BaTiO<sub>3</sub>(100) (Amm2) deposited on PdS<sub>2</sub>(001) (Pbca) by r2SCAN+rVV10 → work of separation 0.698 J/m^2, closest atomic contact across the interface 2.74 Å
ScNbO<sub>4</sub>(11-1) (P2/c) deposited on RbO(011) (Immm) by r2SCAN+rVV10 → work of separation 0.340 J/m^2, closest atomic contact across the interface 2.84 Å, interfacial dipole shift 1.86 eV
NaCl(100) (Fm-3m) deposited on ThNiSn(110) (F-43m) by r2SCAN+rVV10 → work of separation 0.516 J/m^2, closest atomic contact across the interface 2.99 Å, interfacial dipole shift -0.761 eV
ZrMo<sub>2</sub>(100) (Fd-3m) deposited on Ag<sub>2</sub>BaS<sub>2</sub>(0001) (P-3m1) by r2SCAN+rVV10 (remark: this method failed a lab check: work of separation) → work of separation 2.73 J/m^2
TiO<sub>2</sub>(101) (I4<sub>1</sub>/amd)/Cu<sub>3</sub>VS<sub>4</sub>(110) (P-43m) stack, coincidence cell 2 by r2SCAN+rVV10 with HSE06 band edges → valence band offset ΔE<sub>v</sub> (positive if lower in Cu<sub>3</sub>VS<sub>4</sub>) -2.96 eV, conduction band offset ΔE<sub>c</sub> (positive if lower in Cu<sub>3</sub>VS<sub>4</sub>) -1.37 eV
TiMo3 (space group Immm), (015) surface by r2SCAN → electron work function 3.94 eV
BiOBr(001) (P4/nmm) deposited on TiO<sub>2</sub>(100) (P4<sub>2</sub>/mnm) by r2SCAN+rVV10 → work of separation 0.186 J/m^2, closest atomic contact across the interface 2.94 Å, interfacial dipole shift 0.0680 eV
Ta<sub>5</sub>Si<sub>3</sub>(101) (I4/mcm) deposited on AlPO<sub>4</sub>(10-10) (P3<sub>1</sub>21) by r2SCAN+rVV10 → closest atomic contact across the interface 1.96 Å
P-3m1 HfSe2(0001) on P-6m2 GaSe(0001) by r2SCAN+rVV10 with HSE06 band edges → valence band offset ΔE<sub>v</sub> (positive if lower in GaSe) -0.401 eV, conduction band offset ΔE<sub>c</sub> (positive if lower in GaSe) -1.18 eV
Mg(0001) (P6<sub>3</sub>/mmc) deposited on Co(0001) (P6<sub>3</sub>/mmc), coincidence cell 2 by r2SCAN+rVV10 → work of separation 2.61 J/m^2, closest atomic contact across the interface 2.51 Å, contact potential difference Φ(Mg) − Φ(Co) -1.19 eV
Nb<sub>5</sub>B<sub>6</sub>(010) (Cmmm) deposited on Sr<sub>3</sub>SiO<sub>5</sub>(101) (P4/ncc) by r2SCAN+rVV10 (remark: this method failed a lab check: work of separation) → work of separation 1.90 J/m^2
LiOH(001) (P4/nmm) deposited on HfO<sub>2</sub>(110) (Fm-3m) by r2SCAN+rVV10 → work of separation 0.954 J/m^2, closest atomic contact across the interface 1.54 Å, interfacial dipole shift -2.26 eV